DFT results

BaBi4Ti4O15 (space group I4/mmm) by r²SCAN shifted to the HSE06 gap -> n_∞ 2.46, ε_inf 6.03, refractive index n (λ = 589 nm) 2.56, double refraction at long wavelengths 0.034, Δn(589 nm) 0.041, Abbe number (ν_d) 19
Nd2USe5 (space group Pnma) by r²SCAN+rVV10 shifted to the HSE06 gap -> n_∞ 2.89, ε_inf 8.36, refractive index n (λ = 589 nm) 3.27, double refraction at long wavelengths 0.169, Δn(589 nm) 0.480, E_onset (direct absorption, α = 1/μm) 1.47 eV
Pt7Al2Sn (space group I4/mmm) by r²SCAN -> energy width ΔE of the hyperbolic window 0.00 eV, avg. Im ε_inter for λ from 800 to 2500 nm 53
V2Cr3Ge (space group P63/mmc) by r²SCAN -> wavelength of the dip in reflectivity 580 nm, minimum reflectance of the dip 59 %
TiIrGe (space group P-6m2) by r²SCAN -> K_0 206 GPa
C12H10Cl3P (space group C2/c) by HSE -> computed band gap 4.53 eV
RbLiMnCl4 (space group P21/m) by r²SCAN+U+rVV10 -> V/N 24.3 Å3/atom
CaCoF5 (space group C2/m) by r²SCAN+U shifted to the HSE06 gap -> n (E ∥ c, λ = 589 nm) 1.47, real part of the refractive index for E ∥ b at 589 nm 1.51, refractive index along a* (λ = 589 nm) 1.57
MgZnHfO4 (space group Imma) by HSE -> computed minimum direct band gap 5.07 eV, computed SOC-corrected band gap 5.06 eV, computed smallest same-k valence-to-conduction gap with SOC 5.06 eV
FrCr5S8 (space group C2/m) by r²SCAN -> magnetic moment per atom 0.00 Bohr magnetons per atom
Rb2KGa3F12 (space group R-3m) by HSE -> computed band gap 8.00 eV
Ag2Mo3OSe6 (space group P-62m) by r²SCAN -> electric field gradient (EFG) V_zz at oxygen nuclei 13.6 ×10²¹ V/m², η_Q(O) 0.00, magnitude of e²qQ/h at the O site 8.44 MHz, highest O NQR frequency 2.53 MHz
Zr2V3Pt (space group P63/mmc) by r²SCAN -> K_0 157 GPa
K3Y(BO3)2 (space group P-3m1) by r²SCAN -> ΔE_hull 6 meV/atom, cohesive energy 5.70 eV/atom, ρ 2.99 g/cm³
CaMgB14 (space group Imma) by r²SCAN -> electronic band gap at the r2SCAN level without SOC 1.29 eV
AgAlCr4Se8 (space group F-43m) by r²SCAN -> elastic stiffness constant C11 107 GPa, elastic stiffness constant C12 60.0 GPa, elastic stiffness constant C44 36.7 GPa